Computed values

With hybrid DFT (HSE06), we obtain for orthorhombic SrCaGa4O8 in Imm2, orthorhombic a calculated lowest direct bandgap of 4.39 eV and a calculated energy gap including spin-orbit interaction of 4.37 eV.
Calculations on hexagonal ZrCu3Zn2 in P63/mmc, hexagonal with DFT (r2SCAN) yield an unscreened Drude plasma frequency ħω_p of 4.15 eV, a minimum unscreened plasma energy over polarizations of 3.81 eV, a position of the lowest plasmon resonance of 14.03 eV, a plasmonic FOM (−Re ε/Im ε) at 633 nm of 0.52, a solar absorptance of an opaque sample of 38 % and a luminous transmittance of a 10 nm thick film of 33 %.
With DFT (r2SCAN), we obtain for monoclinic Sc8IrAg2 in C2/m, monoclinic a net spin moment of 0.1 Bohr magnetons per atom.
With DFT (r2SCAN), we obtain for rhombohedral Mg3Co7B2 in R-3m, rhombohedral a formation enthalpy of -0.1 eV/atom.
With DFT (r2SCAN), we obtain for tetragonal Pt2MnGa in P4/mmm, tetragonal a net spin moment of 0.0 Bohr magnetons per atom.
With DFT (r2SCAN), we obtain for orthorhombic CsTl2TaO4 in Imm2, orthorhombic an occupation n_5d per Ta atom of 2.6, a band center ε_5d − E_VBM of occupied Ta states of -2.97 eV, an occupation n_2p per O atom of 4.9 and a band center ε_2p − E_VBM of occupied O states of -1.95 eV.
With r2SCAN shifted to the HSE06 gap, we obtain for rhombohedral Ca2La3Sb3O14 in R-3m, rhombohedral a long-wavelength index of refraction of 1.93, a high-frequency dielectric constant of 3.73, an optical constant n at 589 nm of 1.96, a Δn (long-wavelength limit) of 0.013, an optical anisotropy Δn (589 nm) of 0.015 and an Abbe number Vd of 39.
Calculations on rhombohedral BiIn4SnS8 in R3m, rhombohedral with r2SCAN+rVV10 (remark: elastically unstable) yield a ρ_calc of 4.86 g/cm³.